Simulation summary

The recoil ejection of Cl from the surface of Si(100)(2×1) with H–Si–Si–H dimers after replacement of H by Cl to a coverage of 6.8 × 10¹⁴ atoms/cm² (Cl knocked outward at 0° to the surface normal, no atom higher, 1 Cl-Si bond to the substrate, 1.18 nm² supercell at 0 K) was studied in r²SCAN molecular dynamics (remark: not checked against measurements), where its outward E_kin of Cl after escape (estimate for 5.111 eV recoil) equals 0.16 eV and its outward E_kin of Cl after escape (estimate for 5.991 eV recoil) equals 1.25 eV.